Cl_O in a-InGaZnO4, O site, original bond lengths 1.82 Å (Ga), 2.01 Å (Zn), 2.11 Å (In); HISS (remark: a learned potential made the glass; not checked against measurements; one site in one model; the ion has left its site, so it's more like an interstitial near a neutral vacancy); charge-state transition level (+/−) under the CBM: -0.28 eV